First-principles data

According to PBE, C$_4$Ge$_2$Si$_3$Sn$_3$ (Cm, no. 8) has a near-Fermi-level density of states (DOS, window half-width ≈ 0.4 eV) of 0.127 states/eV per atom.

At the PW91 level, Hf$_3$N$_8$Zr$_5$ (P$\bar{6}$m2, no. 187) shows a near-Fermi-level density of states (DOS, window half-width ≈ 0.4 eV) of 0.258 states/eV per atom.

At the LDA level, Ba$_3$O$_9$Pb$_2$Zr (P4/mmm, no. 123) (remark: doubtful) shows a near-Fermi-level density of states (DOS, window half-width ≈ 0.4 eV) of 0.080 states/eV per atom.

At the PBEsol level, C$_5$GeSi$_6$ (Cm, no. 8) (under biaxial strain of -3% in the (010) plane) (remark: doubtful) shows a near-Fermi-level density of states (DOS, window half-width ≈ 0.4 eV) of 0.081 states/eV per atom and a strain energy of 31.30 meV/atom.

According to r2SCAN+rVV10, Al$_{12}$MoTaTi$_2$ (P4/mmm, no. 123) has a near-Fermi-level density of states (DOS, window half-width ≈ 0.4 eV) of 0.287 states/eV per atom.

According to LDA, As$_4$CrMo (P2, no. 3) has a near-Fermi-level density of states (DOS, window half-width ≈ 0.4 eV) of 0.766 states/eV per atom and a maximum local spin moment of 1.978 μ_B.

According to LDA+U, Nb$_3$O$_8$V (Cmmm, no. 65) (remark: not the ground state) has a near-Fermi-level density of states (DOS, window half-width ≈ 0.4 eV) of 0.423 states/eV per atom, a degree of spin polarisation around E$_F$ of 11.02 % and a maximum local spin moment of 2.168 μ_B.

At the PW91 level, cubic dititanium carbide shows a near-Fermi-level density of states (DOS, window half-width ≈ 0.4 eV) of 0.538 states/eV per atom.